{"compound": "α-tin(II) sulfide", "space_group": "Pnma", "system": "Br_S, substituted fraction x = 1/16", "method": "r2SCAN", "calculated widest gap near the Fermi level [eV]": 0.995, "calculated gap between filled and empty levels [eV]": 0.000, "experiment": "undoped SnS (orthorhombic, Pnma): band gap 1.08 eV (single crystal, 300 K, indirect, optical absorption)"}
{"compound": "TaPd", "space_group": "P4/nmm", "system": "(110) surface, 4.6 Å film", "method": "r2SCAN", "surface energy [J/m²]": 2.2}